Computed values

crystal & symmetry & case & method & remark & result \\
\hline
Al$_5$BN$_6$ & #156 & - & PBE & - & conduction-band effective mass 0.35 m_0 \\
As$_2$Se$_3$ & - & 2D sheet & HSE06+D3(BJ) & - & ionisation energy 5.40 eV \\
BaFe$_2$HfO$_6$ & #123 & on the lattice of BaAl2HfO6 & LDA & doubtful & net magnetization 0.41 Bohr magnetons per atom \\
Ga$_3$BP$_3$Sb & #25 & - & LDA & doubtful & DOS within ~0.2 eV of E$_F$ 0.060 states/eV per atom \\